r2SCAN gives Sr5In5Si in #187 a mean Bader charge (Sr) of 1.28 e, a mean Bader charge (In) of -0.81 e and a mean Bader charge (Si) of -2.34 e.
r2SCAN predicts that Nb6SnSb in #200 has a mean Bader charge (Nb) of 0.35 e, a mean Bader charge (Sn) of -0.98 e and a mean Bader charge (Sb) of -1.14 e.
r2SCAN+rVV10 gives K4SnTe2Se2 in #62 a mean Bader charge (K) of 0.81 e, a mean Bader charge (Sn) of 1.00 e, a mean Bader charge (Te) of -1.05 e and a mean Bader charge (Se) of -1.06 e.
r2SCAN+rVV10 predicts that NiHfSnS3 in #63 has a mean Bader charge (Ni) of 0.18 e, a mean Bader charge (Hf) of 2.15 e, a mean Bader charge (Sn) of 0.91 e and a mean Bader charge (S) of -1.08 e.
r2SCAN gives Nb2Mo4Al3C3 in #15 a mean Bader charge (Nb) of 1.15 e, a mean Bader charge (Mo) of 0.27 e, a mean Bader charge (Al) of 0.44 e and a mean Bader charge (C) of -1.56 e.
r2SCAN predicts that La2Zn3GaAl4 in P-4m2 has a mean Bader charge (La) of 1.39 e, a mean Bader charge (Zn) of -1.41 e, a mean Bader charge (Ga) of -1.35 e and a mean Bader charge (Al) of 0.70 e.
r2SCAN predicts that Sc4NbRu5 in #123 has a mean Bader charge (Sc) of 1.49 e, a mean Bader charge (Nb) of 1.25 e and a mean Bader charge (Ru) of -1.44 e.
r2SCAN predicts that La3NiGa3Ge2 in #189 has a mean Bader charge (La) of 1.38 e, a mean Bader charge (Ni) of -0.68 e, a mean Bader charge (Ga) of -0.29 e and a mean Bader charge (Ge) of -1.28 e.
r2SCAN+U predicts that ordered Sr0.5Ca0.5MnO3 in #65 has a mean Bader charge (Sr) of 1.61 e, a mean Bader charge (Ca) of 1.63 e, a mean Bader charge (Mn) of 2.03 e and a mean Bader charge (O) of -1.22 e.
r2SCAN+rVV10 gives C34H18O20Sr5 in #2 a mean Bader charge (Sr) of 1.70 e, a mean Bader charge (H) of 0.06 e, a mean Bader charge (C) of 0.49 e and a mean Bader charge (O) of -1.31 e.
r2SCAN+rVV10 gives Rb3Tl2US6 in #12 a mean Bader charge (Rb) of 0.80 e, a mean Bader charge (Tl) of 0.69 e, a mean Bader charge (U) of 2.19 e and a mean Bader charge (S) of -1.00 e.
r2SCAN predicts that Mn3Pt12Sn in P4/mmm has a mean Bader charge (Mn) of 1.13 e, a mean Bader charge (Pt) of -0.39 e and a mean Bader charge (Sn) of 1.24 e.